Calculated properties

intermetallic Ti2Sn (P6_3/mmc, hexagonal) (-0.5% biaxial strain in the (0001) plane) was studied in TPSS, where its computed E_gap equals 0.00 eV.
Within PBE0@PBE, SnCdSiGeO7 (P1, triclinic) is found to have a computed E_gap of 4.58 eV.